Computed values

Q: What does HSE03 give for Pd₇Sn₃ in C2/m ((001) biaxial strain, ε = +1%)?
A: The calculated band gap is 0.00 eV.

Task: estimate the HSE06 hybrid DFT result for Ga₂Ti₂O₇ in C2/m.
Answer: calculated band gap 4.67 eV

Q: What does r2SCANh give for MgInF5 in Immm?
A: The calculated band gap is 5.69 eV.

Q: What does r2SCAN0 give for MgPb₅Se₆ in R32?
A: The calculated band gap is 2.17 eV.